Computed values

An O atom (bonded to 1 In, 1 Ga and 2 Zn; 2.39 Å from the defect) at an O vacancy holding one H (charge +1; as H on metal; the missing O was bonded to 2 In, 1 Ga and 1 Zn; nearest metals In at 1.8 Å, Zn at 2.2 Å, Ga at 2.2 Å, In at 2.5 Å and Zn at 3.4 Å) in a-InGaZnO (In:Ga:Zn = 1:3:6) was studied in LAK on r2SCAN geometries (remark: such values missed their lab check; a learned potential made the glass; includes a lasting rearrangement of the glass), where its ¹⁷O quadrupolar coupling constant C_Q equals -1.80 MHz.
Within HSE06 on r2SCAN geometries, an O atom (bonded to 1 Ga and 3 Zn; 3.64 Å from the defect) at an O vacancy (charge +2; the missing O was bonded to 2 In and 1 Ga; nearest metals In at 2.3 Å, In at 2.4 Å, Ga at 2.6 Å, Zn at 3.4 Å and Ga at 3.5 Å) in a-InGaZnO (In:Ga:Zn = 3:1:2) (remark: such values missed their lab check; a learned potential made the glass) is found to have a ¹⁷O quadrupolar coupling constant C_Q of 0.76 MHz.
An O atom (bonded to 2 In and 1 Zn at 1.96 to 2.14 Å) in amorphous In-Zn-O with In:Zn = 1:1 (pristine, quenched model 1) was studied in r2SCAN with semicore states (remark: such values missed their lab check; a learned potential made the glass), where its ¹⁷O quadrupolar coupling constant C_Q equals 4.33 MHz.
An O atom (bonded to 2 In and 1 Ga at 1.86 to 2.27 Å) in amorphous In-Ga-Zn oxide (In:Ga:Zn = 2:2:1) (defect-free, quenched sample 6) was studied in HSE06 on r2SCAN geometries (remark: such values missed their lab check; a learned potential made the glass), where its ¹⁷O quadrupolar coupling constant C_Q equals 5.29 MHz.